At the r²SCAN level, Ni2Sn3 in No. 164 (on the lattice of Ni2In3) shows a density of states within about 0.2 eV of the Fermi level of 0.476 states/eV per atom.

According to LAK, Li2CaAg2As2 in R-3m (-0.75% uniaxial strain along [0001]) has a density of states within about 0.2 eV of the Fermi level of 0.044 states/eV per atom.

According to PBEsol, CaIrPb2 in Cmcm (-1% biaxial strain in the (001) plane) has a density of states within about 0.2 eV of the Fermi level of 0.508 states/eV per atom, an energy relative to the unstrained cell of 1.187 meV/atom and a mean in-plane stress, positive in tension of -0.773 GPa.

At the vdW-DF3-opt2 level, Rh2CuGe in Fm-3m shows a density of states within about 0.2 eV of the Fermi level of 0.395 states/eV per atom, a mean Fermi velocity of 5.144 10⁵ m/s, a shear modulus (Hill average) of 71.77 GPa, a Young's modulus (Hill average) of 194.0 GPa, an elastic constant C11 of 289.9 GPa and an elastic constant C12 of 181.5 GPa.

According to HSE06, Ti2Pd4Ni2B in No. 139 has a density of states within about 0.2 eV of the Fermi level of 0.384 states/eV per atom, a spin polarisation near the Fermi level of 87.88 % and a largest spin moment on one atom of 1.050 μB.

At the OFR2 level, B2 IrAl in Pm-3m (+1.5% uniaxial strain along [001], other dimensions held) (remark: doubtful: the average over energy may be far from the value at the Fermi level itself, and can even change the other way) shows a density of states within about 0.2 eV of the Fermi level of 0.339 states/eV per atom.

According to PBEsol, W5Ta in No. 123 (-1% biaxial strain in the (001) plane) has a density of states within about 0.2 eV of the Fermi level of 0.404 states/eV per atom, an energy relative to the unstrained cell of 5.458 meV/atom and a mean in-plane stress, positive in tension of -5.580 GPa.

At the PBEsol+SOC level, CuCo3Al2 in No. 123 shows a density of states within about 0.2 eV of the Fermi level of 0.921 states/eV per atom, a largest spin moment on one atom of 0.546 μB and a largest orbital moment on one atom, in size of 0.027 μB.

At the PBEsol level, ZnWN2 in P63mc shows a density of states within about 0.2 eV of the Fermi level of 0.042 states/eV per atom.

According to HSEsol+SOC, Ba3N in No. 67 has a density of states within about 0.2 eV of the Fermi level of 0.867 states/eV per atom.

According to r²SCAN, Ni3Ag7 in No. 12 (remark: doubtful: the average over energy may be far from the value at the Fermi level itself, and can even change the other way) has a density of states within about 0.2 eV of the Fermi level of 0.639 states/eV per atom.

According to PBEsol+SOC, Hf2Mn2N in No. 65 has a density of states within about 0.2 eV of the Fermi level of 0.780 states/eV per atom, a largest spin moment on one atom of 2.405 μB and a largest orbital moment on one atom, in size of 0.018 μB.

According to PBEsol, Y4AlS3 in I4/mmm has a density of states within about 0.2 eV of the Fermi level of 0.301 states/eV per atom, a shear modulus (Hill average) of 50.51 GPa, a Young's modulus (Hill average) of 126.0 GPa, an elastic constant C11 of 203.3 GPa, an elastic constant C12 of 24.59 GPa and an elastic constant C13 of 20.43 GPa.

According to PBEsol, NdNiAl2 in Cmcm (+2% uniaxial strain along [001]) has a density of states within about 0.2 eV of the Fermi level of 1.711 states/eV per atom, a spin polarisation near the Fermi level of 65.97 %, a largest spin moment on one atom of 3.117 μB and a uniaxial stress, positive in tension of 1.637 GPa.

According to PBEsol, YAg2Ga2 in No. 139 has a density of states within about 0.2 eV of the Fermi level of 0.466 states/eV per atom.

At the TASK level, Sn3S2Se2Te2 in No. 156 shows a density of states within about 0.2 eV of the Fermi level of 0.167 states/eV per atom.

At the r²SCAN level, Sc5PSe4 in I4/m (-0.8% uniaxial strain along [100]) shows a density of states within about 0.2 eV of the Fermi level of 0.468 states/eV per atom, an energy relative to the unstrained cell of 0.621 meV/atom and a uniaxial stress, positive in tension of -1.150 GPa.

According to TPSS, NbIr2 in P6/mmm has a density of states within about 0.2 eV of the Fermi level of 1.113 states/eV per atom and a mean Fermi velocity of 4.668 10⁵ m/s.

According to PBEsol, YCo5 in P6/mmm has a density of states within about 0.2 eV of the Fermi level of 1.575 states/eV per atom, a spin polarisation near the Fermi level of -76.49 % and a largest spin moment on one atom of 1.458 μB. Experimentally, it has an ordered moment of 1.74 μB (CaCu5 type, for Co, neutron diffraction).

According to HSE06, Hf2Se3 in C2/m (on the lattice of Hf2S3) has a density of states within about 0.2 eV of the Fermi level of 0.328 states/eV per atom.

At the WC level, HfZrNiCo in No. 216 (on the lattice of HfZrRuCo) shows a density of states within about 0.2 eV of the Fermi level of 0.993 states/eV per atom, a mean Fermi velocity of 3.396 10⁵ m/s, a spin polarisation near the Fermi level of 4.35 % and a largest spin moment on one atom of 0.758 μB.

According to LDA, Li2CdSn in No. 216 has a density of states within about 0.2 eV of the Fermi level of 0.091 states/eV per atom.

At the r²SCAN level, Nb5Al2C2N in No. 166 shows a density of states within about 0.2 eV of the Fermi level of 0.256 states/eV per atom.

According to TM, BaPdBi2 in No. 63 (on the lattice of BaPdSb2) has a density of states within about 0.2 eV of the Fermi level of 0.297 states/eV per atom.